DFT results

formula	space group	case	functional	result
ordered Hf0.5Zr0.5F4	C2	-	r2SCAN, of the electrons alone, at long wavelengths	index of refraction 1.657; birefringence 0.062
NaMg4AlP4	P-3m1	gap: HSE06, wavelength: 589, thickness: 500	r2SCAN with independent particles and HSE06's gap, at long wavelengths	zero-frequency IPA refractive index n(0) 2.73; static birefringence Δn (IPA) 0.036
KNa2H3	P-3m1	-	rev-vdW-DF2	ΔH_f -0.24 eV per atom
NaCd(NO2)3	R3	-	DFT (r2SCAN)	magnetic moment per atom 0.00 Bohr magnetons per atom
Pt3Si	I4/mcm	-	r2SCAN, for the best-conducting or the mean polarisation	first plasmon energy E_p (best-conducting or mean polarisation) 18.22 eV
CsNaHfF6	Pnma	-	r2SCAN, of the electrons alone, at long wavelengths	birefringence 0.016; index of refraction 1.443
Ta5SnAs4	I4_1	-	r2SCAN+rVV10	V/N 17.9 Å³ per atom
L-antimony(III) oxyfluoride	-	-	r2SCAN+D4	ρ 4.74 g cm⁻³